With PET-MAD-S 1.6+D3(BJ) (machine-learned potential), we obtain for PbHfN2 (P3m1, trigonal) a ΔE_f of -0.80 eV/atom.